Simulation summary

| Compound | Symmetry | Case | Functional | Theoretical widest DOS gap near the Fermi level EF [eV] | Theoretical highest occupied to lowest unoccupied eigenvalue gap [eV] |
|---|---|---|---|---|---|
| ordered Ga0.2Al0.8As | I-4 | neutral gallium-on-aluminum antisite, supercell of 30 atoms | HSE06@PBE | 2.073 | 2.073 |